[transition-state theory on optB88-vdW//r2SCAN+rVV10] amorphous Al2O3 with 7.2 OH per nm², reaction benzaldehyde → benzaldehyde* (bound by its C and its O), 1.11 nm² cell, gas at 10 Pa (remark: r2SCAN+rVV10 missed its lab check on sticking probabilities; one patch of a glass that a learned potential made; the product can fall back, so it assumes a further step that takes 1 s; the product is barely a minimum; the slab has a lower form; with estimated vibrations): lg(r_net / s⁻¹) per site, competing pathways excluded, T = 150 °C = -15.2, lg(r_net / s⁻¹) per site, competing pathways excluded, T = 250 °C = -14.7, lg(r_net / s⁻¹) per site, competing pathways excluded, T = 350 °C = -14.8, lg(r_net / s⁻¹) per site, competing pathways excluded, T = 450 °C = -14.9
[transition-state theory on optB88-vdW//r2SCAN+rVV10] amorphous HfO2 surface bearing 6.7 OH groups per nm², reaction O-H* + MoO2Cl2 → O-MoOCl2(OH)*, 1.19 nm² cell, gas at 10 Pa (remark: r2SCAN+rVV10 missed its lab check on sticking probabilities; a higher saddle may lie on the way; one patch of a glass that a learned potential made; the product can fall back, so it assumes a further step that takes 1 s; with estimated vibrations): lg(r_net / s⁻¹) per site, competing pathways excluded, T = 150 °C = -2.3, lg(r_net / s⁻¹) per site, competing pathways excluded, T = 250 °C = -1.8, lg(r_net / s⁻¹) per site, competing pathways excluded, T = 350 °C = -2.7, lg(r_net / s⁻¹) per site, competing pathways excluded, T = 450 °C = -4.2
[transition-state theory on HSE06-D3(BJ)//r2SCAN+rVV10] non-crystalline Si3N4 with 4.3 surface NH2 and 4.3 surface NH per square nanometer, reaction [C5H9O2]* + Ru(EtCp)2 → EtCp* + [C5H9O2]Ru(EtCp) (Ru(EtCp)2 = bis(ethylcyclopentadienyl)ruthenium) at a full inhibitor layer of pivalic acid (bound by tBuCOOH + NH2* → C5H9O2* + NH3; 3.4 per nm²), less one molecule per cell,, 1.16 nm² cell, gas at 10 Pa (remark: not checked against measurements; from a constrained structure, not a true saddle; its edge-sharing tetrahedra may be unusually reactive; one patch of a glass that a learned potential made; the final products' energy is unknown; the slab has a lower form; with estimated vibrations): lg(r_net / s⁻¹) per site, competing pathways excluded, T = 150 °C = -70.0, lg(r_net / s⁻¹) per site, competing pathways excluded, T = 250 °C = -56.9, lg(r_net / s⁻¹) per site, competing pathways excluded, T = 350 °C = -48.0
[transition-state theory on r2SCAN+rVV10] clean molybdenum (110) surface, reaction EtOH → C2H5O* + H* (by C-H scission; EtOH = ethanol), 1.12 nm² cell, gas at 10 Pa (remark: this method missed its lab check on sticking probabilities; assumes that the H is carried off; with estimated vibrations): lg(r_net / s⁻¹) per site, competing pathways excluded, T = 150 °C = 4.6, lg(r_net / s⁻¹) per site, competing pathways excluded, T = 250 °C = 4.4, lg(r_net / s⁻¹) per site, competing pathways excluded, T = 350 °C = 4.2, lg(r_net / s⁻¹) per site, competing pathways excluded, T = 450 °C = 3.9
[transition-state theory on rev-vdW-DF2//r2SCAN+rVV10] clean copper (111) surface, reaction SiMe3(NMe2) → SiMe3* + NMe2* (SiMe3(NMe2) = (dimethylamino)trimethylsilane), 0.88 nm² cell, gas at 10 Pa (remark: this method missed its lab check on sticking probabilities; the product can fall back, so it assumes a further step that takes 1 s; with estimated vibrations): lg(r_net / s⁻¹) per site, competing pathways excluded, T = 150 °C = -14.2, lg(r_net / s⁻¹) per site, competing pathways excluded, T = 250 °C = -12.7, lg(r_net / s⁻¹) per site, competing pathways excluded, T = 350 °C = -12.7, lg(r_net / s⁻¹) per site, competing pathways excluded, T = 450 °C = -12.8
[transition-state theory on optB88-vdW//r2SCAN+rVV10] clean ruthenium (0001) surface, reaction [C4H9N]H* + HfCp(NMe2)3 → [C4H9N]Hf(C5H5)(NMe2)2* + HNMe2 (HfCp(NMe2)3 = (cyclopentadienyl)tris(dimethylamido)hafnium) at a full inhibitor layer of butylamine (bound by BuNH2 → C4H10N* + ½ H2; 2.5 per nm²), 1.57 nm² cell, gas at 10 Pa (remark: not checked against measurements; an unconfirmed saddle; the separated products may be too high; with estimated vibrations): lg(r_net / s⁻¹) per site, competing pathways excluded, T = 150 °C = -9.7, lg(r_net / s⁻¹) per site, competing pathways excluded, T = 250 °C = -9.2, lg(r_net / s⁻¹) per site, competing pathways excluded, T = 350 °C = -8.8
[transition-state theory on optB88-vdW//r2SCAN+rVV10] amorphous SiO2 surface bearing 4.1 OH groups per nm², reaction O-H* + RuCp2 → O-Ru(C5H5)* + CpH (RuCp2 = bis(cyclopentadienyl)ruthenium) at a full inhibitor layer of (dimethylamino)trimethylsilane (bound by SiMe3(NMe2) + H* → SiC3H9* + C2H7N; 2.8 per nm²), less one molecule per cell,, 1.45 nm² cell, gas at 10 Pa (remark: not checked against measurements; one patch of a glass that a learned potential made; the slab has a lower form; with estimated vibrations): lg(r_net / s⁻¹) per site, competing pathways excluded, T = 150 °C = -16.6, lg(r_net / s⁻¹) per site, competing pathways excluded, T = 250 °C = -13.3, lg(r_net / s⁻¹) per site, competing pathways excluded, T = 350 °C = -11.2
[transition-state theory on optB88-vdW//r2SCAN+rVV10] bare W(110), reaction Si2Cl6 → Si(SiCl3)Cl2* + Cl* at a full inhibitor layer of (dimethylamino)trimethylsilane (bound by SiMe3(NMe2) → SiC5H14N* + ½ H2; 2.0 per nm²), less one molecule per cell,, 1.48 nm² cell, gas at 10 Pa (remark: not checked against measurements; an unconfirmed saddle; its electronic state is in doubt; other bonds change too; with estimated vibrations): lg(r_net / s⁻¹) per site, competing pathways excluded, T = 250 °C = 4.1, lg(r_net / s⁻¹) per site, competing pathways excluded, T = 400 °C = 4.1, lg(r_net / s⁻¹) per site, competing pathways excluded, T = 550 °C = 4.0
[transition-state theory on r2SCAN+rVV10] Cu2O(100) with 5.6 bridging OH per nm² (a model of copper's native oxide), reaction O-H* + MoO2Br2 → O-MoOBr2(OH)*, 1.43 nm² cell, gas at 10 Pa (remark: this method missed its lab check on sticking probabilities; an electron probably moves on adsorption; the product can fall back, so it assumes a further step that takes 1 s; with estimated vibrations): lg(r_net / s⁻¹) per site, competing pathways excluded, T = 150 °C = -0.3, lg(r_net / s⁻¹) per site, competing pathways excluded, T = 250 °C = 1.8, lg(r_net / s⁻¹) per site, competing pathways excluded, T = 350 °C = 1.2, lg(r_net / s⁻¹) per site, competing pathways excluded, T = 450 °C = -0.5
[transition-state theory on r2SCAN+rVV10] clean CoSi2(111) whose top three atomic planes are Si, Co and Si, in that order, reaction SiMe3(NMe2) → SiMe3* + NMe2* (SiMe3(NMe2) = (dimethylamino)trimethylsilane), 1.10 nm² cell, gas at 10 Pa (remark: this method missed its lab check on sticking probabilities; the product can fall back, so it assumes a further step that takes 1 s; with estimated vibrations): lg(r_net / s⁻¹) per site, competing pathways excluded, T = 150 °C = -4.7, lg(r_net / s⁻¹) per site, competing pathways excluded, T = 250 °C = -6.5, lg(r_net / s⁻¹) per site, competing pathways excluded, T = 350 °C = -7.7, lg(r_net / s⁻¹) per site, competing pathways excluded, T = 450 °C = -8.5
[transition-state theory on rev-vdW-DF2//r2SCAN+rVV10] amorphous Ta2O5 with 4.7 OH per nm², reaction O-H* + HfCp(OMe)3 → O-Hf(OMe)3* + CpH (HfCp(OMe)3 = (cyclopentadienyl)trimethoxohafnium), 1.27 nm² cell, gas at 10 Pa (remark: this method missed its lab check on sticking probabilities; includes a rearrangement of the surface; one patch of a glass that a learned potential made; the slab has a lower form; with estimated vibrations): lg(r_net / s⁻¹) per site, competing pathways excluded, T = 150 °C = 3.9, lg(r_net / s⁻¹) per site, competing pathways excluded, T = 250 °C = 2.3, lg(r_net / s⁻¹) per site, competing pathways excluded, T = 350 °C = 0.9, lg(r_net / s⁻¹) per site, competing pathways excluded, T = 450 °C = -0.1
[transition-state theory on rev-vdW-DF2//r2SCAN+rVV10] clean TiN(100) surface, reaction [C6H4N3]* + MoO2Cl2 → Cl* + [C6H4N3]MoO2Cl* at a full inhibitor layer of benzotriazole (bound by benzotriazole → C6H4N3* + ½ H2; 5.0 per nm²), less one molecule per cell,, 1.78 nm² cell, gas at 10 Pa (remark: not checked against measurements; an unconfirmed saddle; its electronic state is in doubt; the product can fall back, so it assumes a further step that takes 1 s; with estimated vibrations): lg(r_net / s⁻¹) per site, competing pathways excluded, T = 250 °C = -17.4, lg(r_net / s⁻¹) per site, competing pathways excluded, T = 400 °C = -16.9, lg(r_net / s⁻¹) per site, competing pathways excluded, T = 550 °C = -16.6
[transition-state theory on optB88-vdW//r2SCAN+rVV10] dimerized Si(100)-(2×1) surface saturated with one H atom per dimer atom, reaction GeCl4 → GeCl3* + Cl*, 1.18 nm² cell, gas at 10 Pa (remark: r2SCAN+rVV10 missed its lab check on sticking probabilities; with estimated vibrations): lg(r_net / s⁻¹) per site, competing pathways excluded, T = 150 °C = -19.8, lg(r_net / s⁻¹) per site, competing pathways excluded, T = 250 °C = -15.9, lg(r_net / s⁻¹) per site, competing pathways excluded, T = 350 °C = -13.2, lg(r_net / s⁻¹) per site, competing pathways excluded, T = 450 °C = -11.3
[transition-state theory on ωB97M-V//r2SCAN+rVV10] amorphous WO3 with 4.1 × 10¹⁴ OH/cm² (model of W native oxide), reaction butanal → C4H7O* + H* (as an enolate), 1.46 nm² cell, gas at 10 Pa (remark: r2SCAN+rVV10 missed its lab check on sticking probabilities; a lower path may exist; one patch of a glass that a learned potential made; the product can fall back, so it assumes a further step that takes 1 s; with estimated vibrations): lg(r_net / s⁻¹) per site, competing pathways excluded, T = 150 °C = -16.0, lg(r_net / s⁻¹) per site, competing pathways excluded, T = 250 °C = -15.8, lg(r_net / s⁻¹) per site, competing pathways excluded, T = 350 °C = -15.6, lg(r_net / s⁻¹) per site, competing pathways excluded, T = 450 °C = -15.5
[transition-state theory on optB88-vdW//r2SCAN+rVV10] amorphous TiO2 surface bearing 4.1 OH groups per nm², reaction O-H* + HfCl4 → O-HfCl3* + HCl at a full inhibitor layer of bis(dimethylamino)dimethylsilane (bound by SiMe2(NMe2)2 + H* → SiC4H12N* + C2H7N; 2.0 per nm²), less one molecule per cell,, 1.46 nm² cell, gas at 10 Pa (remark: not checked against measurements; from a constrained structure, not a true saddle; one patch of a glass that a learned potential made; with estimated vibrations): lg(r_net / s⁻¹) per site, competing pathways excluded, T = 150 °C = 4.2, lg(r_net / s⁻¹) per site, competing pathways excluded, T = 250 °C = 4.1, lg(r_net / s⁻¹) per site, competing pathways excluded, T = 350 °C = 4.1
[transition-state theory on r2SCAN+rVV10] disordered RuO2 layer on Ru(0001), with 3.8 OH per nm² (a model of ruthenium's native oxide), reaction SiMe2(NMe2)2 → SiC6H18N2(H)* (in which the surface's O-H bond parts, with what it took from the surface in brackets; SiMe2(NMe2)2 = bis(dimethylamino)dimethylsilane), 1.57 nm² cell, gas at 10 Pa (remark: this method missed its lab check on sticking probabilities; includes a change of the surface's moments; includes a rearrangement of the surface; no saddle was found; one patch of a glass that a learned potential made; the product can fall back, so it assumes a further step that takes 1 s): lg(r_net / s⁻¹) per site, competing pathways excluded, T = 150 °C = 3.8, lg(r_net / s⁻¹) per site, competing pathways excluded, T = 250 °C = 0.3, lg(r_net / s⁻¹) per site, competing pathways excluded, T = 350 °C = -2.1, lg(r_net / s⁻¹) per site, competing pathways excluded, T = 450 °C = -3.8